Simulation summary

With r2SCAN+rVV10, we obtain for Y$_{5}$Au$_{2}$Te$_{2}$ (Cmce, no. 64) a ρλ product along the least favorable axis of 90.3 ×10⁻¹⁶ Ω m² and a current spin polarisation P of -48 %. With r2SCAN, we obtain for PdPt6Ge (Fmmm) a ρλ product along the least favorable axis of 11.9 ×10⁻¹⁶ Ω m². Calculations on CrB-type LaGa with r2SCAN yield a ρλ product along the least favorable axis of 40.6 ×10⁻¹⁶ Ω m² and a current spin polarisation P of 16 %. Calculations on CaPd2Sb (R-3m) with r2SCAN yield a ρλ product along the least favorable axis of 32.4 ×10⁻¹⁶ Ω m². Calculations on Cu2Au8Al3 (Cmmm) with r2SCAN yield a ρλ product along the least favorable axis of 16.8 ×10⁻¹⁶ Ω m². Calculations on Sr$_{2}$MgPd$_{4}$As$_{3}$ (P$\bar{4}$m2, no. 115) with r2SCAN yield a ρλ product along the least favorable axis of 28.1 ×10⁻¹⁶ Ω m². With r2SCAN, we obtain for La$_{6}$PtSn$_{2}$ (P$\bar{6}$2m, no. 189) a ρλ product along the least favorable axis of 59.5 ×10⁻¹⁶ Ω m². Calculations on Sc2ZrAs (Cmcm) with r2SCAN yield a ρλ product along the least favorable axis of 29.9 ×10⁻¹⁶ Ω m². With r2SCAN, we obtain for MgAg$_{6}$Zn$_{5}$ (Cmmm, no. 65) a ρλ product along the least favorable axis of 10.3 ×10⁻¹⁶ Ω m². Calculations on Sc$_{2}$IrGa$_{8}$ (P4/mmm, no. 123) with r2SCAN yield a ρλ product along the least favorable axis of 20.3 ×10⁻¹⁶ Ω m². With r2SCAN, we obtain for Pd$_{6}$Au$_{5}$Sb (Immm, no. 71) a ρλ product along the least favorable axis of 18.0 ×10⁻¹⁶ Ω m². With r2SCAN, we obtain for ordered Hf$_{0.5}$Zr$_{0.5}$ (P$\bar{6}$m2, no. 187) a ρλ product along the least favorable axis of 15.6 ×10⁻¹⁶ Ω m². Calculations on RuZn$_{2}$ (I4$_{1}$/amd, no. 141) with r2SCAN yield a ρλ product along the least favorable axis of 57.4 ×10⁻¹⁶ Ω m² and a current spin polarisation P of 70 %. Calculations on Co2FeGe (P4/mmm) with r2SCAN yield a ρλ product along the least favorable axis of 15.5 ×10⁻¹⁶ Ω m² and a current spin polarisation P of 92 %. Calculations on NbMnB (Pmma, no. 51) with r2SCAN yield a ρλ product along the least favorable axis of 28.6 ×10⁻¹⁶ Ω m² and a current spin polarisation P of 25 %. With r2SCAN, we obtain for CaY$_{3}$Mg$_{2}$ (P4/mmm, no. 123) a ρλ product along the least favorable axis of 34.8 ×10⁻¹⁶ Ω m². With r2SCAN, we obtain for Sc$_{8}$IrGa$_{3}$ (P6$_{3}$mc, no. 186) a ρλ product along the least favorable axis of 491 ×10⁻¹⁶ Ω m². Calculations on Ta5Fe3 (P63/mcm) with r2SCAN yield a ρλ product along the least favorable axis of 23.5 ×10⁻¹⁶ Ω m² and a current spin polarisation P of 16 %. Calculations on YMg2Pd3 (P4/mmm) with r2SCAN yield a ρλ product along the least favorable axis of 11.6 ×10⁻¹⁶ Ω m². Calculations on Ca2MgIn2 (C2/m) with r2SCAN yield a ρλ product along the least favorable axis of 35.1 ×10⁻¹⁶ Ω m². With r2SCAN, we obtain for CoPtSn$_{4}$ (P4/mmm, no. 123) a ρλ product along the least favorable axis of 23.0 ×10⁻¹⁶ Ω m². Calculations on Hf6RuIn2 (P-62m) with r2SCAN yield a ρλ product along the least favorable axis of 28.6 ×10⁻¹⁶ Ω m². Calculations on AgMo$_{6}$Se$_{4}$S$_{4}$ (P1, no. 1) with r2SCAN yield a ρλ product along the least favorable axis of 65.7 ×10⁻¹⁶ Ω m². Calculations on Ca2N2Br (C2/c) with r2SCAN yield a ρλ product along the least favorable axis of 789 ×10⁻¹⁶ Ω m².